Computed values

NbAl₃ (I4/mmm), D022 structure, in shear on (110) along [1-11], other stresses relaxed / r2SCAN / normal strain ε_n across the shear plane at γ = 21%: 0.3 % / normal strain ε_n across the shear plane at γ = 23.3%: 0.3 % / normal strain ε_n across the shear plane at γ = 24.5%: 0.2 % / normal strain ε_n across the shear plane at γ = 26.2%: 0.0 % / normal strain ε_n across the shear plane at γ = 28%: -0.4 %
GaP (F-43m), in shear on (111) along [1-10], other stresses relaxed / r2SCAN / normal strain ε_n across the shear plane at γ = 21%: 0.4 % / normal strain ε_n across the shear plane at γ = 24.5%: 0.3 % / normal strain ε_n across the shear plane at γ = 28%: 0.2 % / normal strain ε_n across the shear plane at γ = 31.5%: -0.1 % / normal strain ε_n across the shear plane at γ = 35%: -0.5 % / normal strain ε_n across the shear plane at γ = 38.5%: -0.8 %
BeTe (F-43m), in shear on (111) along [-1-12], other stresses relaxed / r2SCAN / normal strain ε_n across the shear plane at γ = 1.4%: 0.0 % / normal strain ε_n across the shear plane at γ = 3.5%: 0.0 % / normal strain ε_n across the shear plane at γ = 7%: 0.2 % / normal strain ε_n across the shear plane at γ = 10.5%: 0.5 % / normal strain ε_n across the shear plane at γ = 14%: 0.9 % / normal strain ε_n across the shear plane at γ = 17.5%: 1.5 %
Ru₂Al₃ (I4/mmm), Os2Al3-type structure, in shear on (010) along [100], other stresses relaxed / r2SCAN / normal strain ε_n across the shear plane at γ = 21%: 2.3 %